Calculated properties

| formula | symmetry | method | theoretical VBM–CBM gap [eV] | measured |
|---|---|---|---|---|
| Cl6Cs2SnSr | Fm-3m | HSE | 4.47 | - |
| MnNi | R-3m | SCAN+rVV10 | 0.00 | MnNi (L1_0, P4/mmm): band gap 0 eV (a metal, no gap) |